Q: What does transition-state theory on r²SCAN+rVV10 give for the reaction AsH3(g) → AsH2* + H* (dissociative adsorption) at the two atoms of the upper terrace's last dimer (bare Si and bare Si) on 2×1-reconstructed Si(001) with rebonded SB steps, otherwise H-terminated (4.73 nm² supercell) (remark: this method missed its lab check on barriers)?
A: The log10 of the rate constant of crossing the barrier in s⁻¹ (from the adsorbed state, 800 °C) is 10.9 and the log10 of the rate constant of crossing the barrier in s⁻¹ (from the adsorbed state, 1000 °C) is 11.2.